Simulation summary

According to GGA-PBEsol, an adsorbed Ta monomer on compressively strained Rh(111) (3%, biaxial) has a closest Rh separation at the energetically most favourable adsorption site of 2.32 Å, a vertical distance above the outermost atom of the clean surface, at the minimum-energy site of 1.83 Å, an atoms-in-molecules (AIM) charge at the lowest-energy site of 1.04 e, a magnitude of the adatom's Hirshfeld magnetic moment (spin only) at the lowest-energy site of 0.00 μ_B and a hcp versus fcc hollow energy difference, hcp minus fcc of -0.149 eV.